DFT results

gas-phase reaction GaH2F → GaH + HF by transition-state theory on r²SCAN-D4//PBE0-D3(BJ) (remark: not checked against measurements) → log10 of the first-order rate coefficient at the high-pressure limit, in s⁻¹, at 200 °C -10.5, log10 of the first-order rate coefficient at the high-pressure limit, in s⁻¹, at 300 °C -6.2, log10 of the first-order rate coefficient at the high-pressure limit, in s⁻¹, at 400 °C -3.3
H-covered GaN(0001), reaction SiH2(g) + H* → SiH3* (insertion in a surface bond) at a surface Ga atom, H on three top atoms in four, 1.05 nm² cell by r²SCAN+rVV10 → R(Si-Ga) in the transition-state geometry, new bond 2.67 Å, R(Si-H) in the transition-state geometry, new bond 1.57 Å, d(Ga–H) at the TS (bond cleaved) 1.91 Å, minimum possible magnitude of the imaginary frequency at the saddle point 290 1/cm
clean AlN(10-10), ordered monolayer of the thiol C8H18S (R-SH → RS* + H*, R = octyl, H* on a surface anion), coverage 4.32 molecules nm⁻², 2 per surface cell by optB88-vdW on rev-vdW-DF2 geometries (remark: this kind of calculation missed its lab check; such changes were mostly too negative) → work function shift relative to the uncoated surface, from the vacuum potential step in the absence of band bending -0.35 eV
adlayer of Me-amd on Sc/Si-terminated ScSi(010) (axes c < a < b), 1.16 nm² cell, Me-amd: N,N'-dimethylacetamidinate by optB88-vdW//rev-vdW-DF2 (remark: not checked against measurements) → mean energy of formation per adspecies at a surface density of 0.9 nm⁻², relative to CH<sub>4</sub>(g), NH<sub>3</sub>(g) and H<sub>2</sub>(g) 1.77 eV, mean energy of formation per adspecies at a surface density of 1.7 nm⁻², relative to CH<sub>4</sub>(g), NH<sub>3</sub>(g) and H<sub>2</sub>(g) 1.66 eV, mean energy of formation per adspecies at a surface density of 2.6 nm⁻², relative to CH<sub>4</sub>(g), NH<sub>3</sub>(g) and H<sub>2</sub>(g) 1.64 eV, mean energy of formation per adspecies at a surface density of 3.4 nm⁻², relative to CH<sub>4</sub>(g), NH<sub>3</sub>(g) and H<sub>2</sub>(g) 1.62 eV
am-InGaZnO<sub>4</sub>, O atom (bonded to 2 In, 1 Ga and 1 Zn; 3.78 Å from the defect) at interstitial H (charge -1; as H on metal; nearest metals Zn at 1.8 Å, Ga at 1.8 Å, In at 2.1 Å, In at 2.7 Å and Zn at 3.1 Å) by r²SCAN (remark: such values missed their lab check; a learned potential made the glass; usually not the lowest form at this charge) → nuclear quadrupole coupling constant C_Q of ¹⁷O -1.59 MHz, quadrupolar asymmetry 0.41
gas-phase reaction In(NMe2)2(OH) → In(NMe2)(OH) + NMe2 by a collision-limit estimate on r²SCAN-D4//PBE0-D3(BJ) (remark: not checked against measurements) → log10 of the upper limit to the high-pressure-limit rate constant (s⁻¹) at 200 °C -0.4, log10 of the upper limit to the high-pressure-limit rate constant (s⁻¹) at 300 °C 3.1, log10 of the upper limit to the high-pressure-limit rate constant (s⁻¹) at 400 °C 5.5
gaseous AlMe2(NMe3), name: dimethyl(trimethylamine)aluminium by ωB97X-D3(BJ) → center-to-ligand Al-C separation 1.987 Å, interatomic distance d(Al-N) 2.098 Å, ∠C–Al–C 114 deg, C–Al–N angle 102 deg
4H-SiC (P63mc), F on C's site, on the quasi-cubic site of C, net spin 0 μB at charge +3 and 1 μB at charge +2, in a metastable form at charge +3 by HSE06 (remark: one charge is never the lowest (negative U); such energies were too low in their lab check) → vertical emission energy for recombination of a conduction band electron with the defect in charge state +3 1.59 eV, vertical absorption energy for exciting an electron from the defect at charge +2 to the conduction band 2.61 eV, vertical luminescence energy for valence-band hole capture, initial defect charge +2 0.53 eV, vertical optical ionization energy, hole to the valence band, initial charge state +3 1.55 eV
formation of the OH⁺ fragment ion via e⁻ + Os(OH) → Os + OH⁺ + 2e⁻ in the gas phase by B2GP-PLYP-D3(BJ)//ωB97X-D3(BJ) (remark: not checked against measurements; includes a large, rough spin-orbit shift) → thermochemical threshold E<sub>th</sub>(0 K) 16.56 eV
Sr2Nb5O9 (P4/mmm), r2SCAN structure by LAK + Boltzmann transport with a constant relaxation time (remark: the same calculation in r2SCAN missed its lab check on Hall coefficients for a constant mean free path; so anisotropic that a polycrystal's value can lie far from the mean) → normal Hall coefficient at 295 K (low field along a, negative for n-type conduction) -7.09 ×10⁻¹⁰ m³/C, 295 K low-field ordinary Hall coefficient (B along c, electrons negative, holes positive) -2.73 ×10⁻¹⁰ m³/C, directional mean of the ordinary Hall coefficient for ω<sub>cτ</sub> ≪ 1 at 295 K (R<sub>H</sub> < 0 for electrons) -5.64 ×10⁻¹⁰ m³/C
the gas-phase dissociative ionization e⁻ + ZrCpCl2 → ZrCpCl + Cl⁺ + 2 e⁻ by CCSD(T)//ωB97X-D3(BJ) (remark: not checked against measurements) → thermochemical threshold E<sub>th</sub>(0 K) 18.04 eV
am-Ga<sub>2</sub>O<sub>3</sub>, O atom (bonded to 3 Ga; 3.23 Å from the defect) at an O vacancy (charge 0; the missing O was bonded to 3 Ga; nearest metals Ga at 1.5 Å, Ga at 1.6 Å, Ga at 2.2 Å, Ga at 3.4 Å and Ga at 3.5 Å) by LAK on r²SCAN geometries (remark: such values missed their lab check; a learned potential made the glass) → nuclear quadrupole coupling constant C_Q of ¹⁷O 4.66 MHz
amorphous phase of In-Ga-Zn-O with 5:1:6 cation stoichiometry, In atom (bonded to 5 O; 3.79 Å from the defect) at an O vacancy (charge 0; the missing O was bonded to 2 In and 2 Zn; nearest metals In at 1.4 Å, Zn at 2.2 Å, Zn at 2.6 Å, Zn at 2.6 Å and In at 2.7 Å) by HSE06 on r²SCAN geometries (remark: such values missed their lab check, which had only other elements; a learned potential made the glass) → ¹¹⁵In NMR quadrupolar coupling parameter C_Q 210 MHz
extra H atom at an interstitial site near the amorphous SiO<sub>2</sub>/amorphous InGaZnO<sub>4</sub> interface, host a-InGaZnO<sub>4</sub>, depth from interface 2: 1.9 Å, bonded neighbors: 1 O at q = +1, 1 Zn at q = -1 by TASK (remark: one site in one model; the H stays a proton, with its electrons on the stack's own atoms; the same calculation in HSE06 missed its lab check) → defect effective U parameter centered on charge state 0 -1.81 eV
C<sub>2</sub>H<sub>5</sub>* decomposition to CH<sub>3</sub>* + CH<sub>2</sub>* on an Si-terminated IrSi(011) slab with axes labelled so that b < a < c by RPBE//rev-vdW-DF2 (remark: not checked against measurements) → energy change of the surface reaction, each species adsorbed on its own 0.24 eV
Al(N(CH3)2)Br adsorbed on Al-terminated γ-TiAl(110) by RPBE//rev-vdW-DF2 (remark: the same calculation in rev-vdW-DF2 missed its lab check) → ΔE<sub>f</sub> (vs. Al(s), HBr(g), CH<sub>4</sub>(g), NH<sub>3</sub>(g), H<sub>2</sub>(g)) -0.18 eV